| Crystal | Space group | System | Method | Remark | Result |
|---|---|---|---|---|---|
| cubic AlSb | No. 216 | substitutional Cd on the Al site at the Al-core 90° Shockley partial, Burgers vector 1/6⟨112⟩, line along ⟨110⟩, glide plane (111), core structure: glide set, with the double-period reconstruction, one defect per 17.5 Å of line | DFT-r2SCAN | this method missed its lab check in Si; includes the potential of a charged line, which depends on the cell | binding energy to the dislocation (positive if they attract, Fermi level 0.31 eV above the valence band) 0.68 eV; binding energy to the dislocation (positive if they attract, Fermi level 0.85 eV above the valence band) 0.07 eV |
| MoF5* on Si-terminated Mo3Si(110) precovered with 17.7 Si*/nm² | - | simulation cell of 1.35 nm² in the surface plane | rev-vdW-DF2 | this method missed its lab check on clean surfaces; the surface itself rearranges; an adsorbed state may be short-lived; the search may have missed a lower arrangement of the layer | change in adsorption energy from the clean surface (positive if weaker) 0.88 eV |
| Nb at the Cu/TaN coincidence phase boundary, (111) plane of Cu against the Ta-terminated (0001) plane of WC-type TaN | - | 1 solute per 0.66 nm², 4:3 surface unit cell match, twist angle 30°, TaN strain -0.6% and -0.6% | DFT-r2SCAN | not checked against measurements; an idealized interface, with no sites tried inside the TaN; the host has moments that may be an artifact; the conductor would break within itself first | free-surface segregation energy from a substitutional site in bulk Cu (negative if bound) (solute on the Cu fracture surface) -0.06 eV |
| beta-Ga2O3 | - | Re atom occupying a Ga lattice site, charge +2, spin 1, on the Ga site with 6 O at a mean 2.00 Å, about C1 symmetry, nucleus: Ga with 6 O at 1.90 to 2.12 Å, 3.13 Å from the atom with the most spin | DD-PBE0 on HSE06 geometries | the isotropic part lacks core polarization | isotropic ⁶⁹Ga hyperfine coupling a 64.0 MHz; axial ⁶⁹Ga hyperfine coupling b (A∥ = a + 2b) 2.22 MHz |